Task: estimate the AM05 result for CrRe3Fe2Al2 in Fmmm, orthorhombic (remark: doubtful: it includes the strain energy of another functional's geometry).
Answer: Cr2FeAl–Re2FeAl mixing energy (Pmmm endmembers as reference) -5.602 meV per atom